Task: estimate the MGGAC result for Li2GeSTe2 (P3m1).
Answer: density of states within about 0.2 eV of the Fermi level 0.454 states/eV per atom

Task: estimate the vdW-DF-cx result for NbAu4 (I4/m) (-0.8% uniaxial strain along [001]).
Answer: density of states within about 0.2 eV of the Fermi level 0.985 states/eV per atom, energy relative to the unstrained cell 0.521 meV/atom and uniaxial stress, positive in tension -0.522 GPa

Task: estimate the LDA result for HfSeH2 (Pmn21) (+2% uniaxial strain along [100]).
Answer: density of states within about 0.2 eV of the Fermi level 0.009 states/eV per atom

Task: estimate the r2SCAN+D3(BJ)-ATM result for AlPt2CdBa (No. 119).
Answer: density of states within about 0.2 eV of the Fermi level 0.438 states/eV per atom

Task: estimate the PBEsol result for ZnW (No. 11).
Answer: density of states within about 0.2 eV of the Fermi level 0.324 states/eV per atom, Drude plasma energy (mean over directions) 4.276 eV and resistivity times mean free path, ρλ (mean over directions) 16.26 10⁻¹⁶ Ω m²

Task: estimate the r2SCAN+D3(BJ) result for 1T-TiTe2 (P-3m1) (+3% shear strain between [1-100] and [0001]).
Answer: density of states within about 0.2 eV of the Fermi level 0.427 states/eV per atom, mean Fermi velocity 4.003 10⁵ m/s, energy relative to the unstrained cell 1.166 meV/atom and shear stress 0.463 GPa

Task: estimate the LDA result for AgCuO2 (Pmna).
Answer: density of states within about 0.2 eV of the Fermi level 0.504 states/eV per atom

Q: What does HSE06 give for Ni2GeS4 (No. 121) (remark: doubtful: a missing or small moment may come from starting with too little spin, or none)?
A: The density of states within about 0.2 eV of the Fermi level is 0.611 states/eV per atom.